Simulation summary

formula, system, theory, remark, E_diss at 0 K [eV]
SnHF2⁻ formation by gas-phase elimination of atomic H from SnH2F2⁻, -, ωB97M-V//ωB97X-D3(BJ), not checked against measurements, 0.96
gas-phase dissociation CoCp(CO)(N2)⁺ → CoCp(CO) + N2⁺, -, ωB97M-V//ωB97X-D3(BJ), not checked against measurements; the double hybrid and the other functionals disagree, 9.53
the gas-phase dissociation AlH2Et⁺ → AlH2 + C2H5⁺, -, ωB97M-V//ωB97X-D3(BJ), not checked against measurements, 2.43
Co(CO)⁻ formation by gas-phase elimination of atomic Cl from CoCl(CO)⁻, -, ωB97M-V//ωB97X-D3(BJ), "not checked against measurements; unsure, as CCSD(T) disagrees; spin-contaminated", 5.74
the gas-phase dissociation B(SiH3)2⁻ → B(SiH3)⁻ + SiH3, -, ωB97M-V//ωB97X-D3(BJ), not checked against measurements, 4.02
gas-phase dissociation GeH2(PMe3)⁺ → GeH2 + PMe3⁺, -, ωB97M-V//ωB97X-D3(BJ), not checked against measurements, 2.33
GeH(NH2)2⁺ formation via neutral loss of NH2 from GeH(NH2)3⁺ in the gas phase, -, ωB97M-V//ωB97X-D3(BJ), not checked against measurements, 1.33
gas-phase dissociation SiEt4⁺ → SiEt3 + C2H5⁺, -, ωB97M-V//ωB97X-D3(BJ), not checked against measurements, 3.20
unimolecular decomposition of the free AlI cation to I + Al⁺, -, ωB97M-V//ωB97X-D3(BJ), not checked against measurements, 0.58
the gas-phase dissociation FeCpCl⁻ → FeCl + Cp⁻, -, ωB97M-V//ωB97X-D3(BJ), not checked against measurements; a ground state's spin is unsure, 3.40
gas-phase dissociation HiPr-amd⁺ → iPr-amd⁺ (rearranged) + H, "parent molecule: N,N'-diisopropylacetamidine", ωB97M-V//ωB97X-D3(BJ), not checked against measurements, 1.97
gas-phase dissociation SiMe3(iPr)⁺ → SiMe2(iPr) + CH3⁺, -, ωB97M-V//ωB97X-D3(BJ), not checked against measurements, 5.32
gas-phase cleavage of AuCl(CO)⁺ into AuCl and CO with charge retention on CO, -, ωB97M-V//ωB97X-D3(BJ), not checked against measurements, 6.04
the gas-phase dissociation TaCl5(NH3)⁻ → TaCl5⁻ + NH3, -, ωB97M-V//ωB97X-D3(BJ), not checked against measurements, 0.92
loss of O⁺ from gas-phase IrO4⁺ leaving neutral IrO3, -, ωB97M-V//ωB97X-D3(BJ), "not checked against measurements; unsure, as CCSD(T) disagrees; the double hybrid and the other functionals disagree", 5.40
gas-phase dissociation Al(C5Me5)⁺ → Al + C5Me5⁺, -, ωB97M-V//ωB97X-D3(BJ), not checked against measurements, 3.60